Calculated properties

MoSeTe in R3m; DFT-LDA; lowest zone-centre optic mode frequency (negative when imaginary) 141.5 cm^-1
trigonal Co₂Ni in P3̄m1; SevenNet-0 (machine-learned potential); lowest zone-centre optic mode frequency (negative when imaginary) 113.2 cm^-1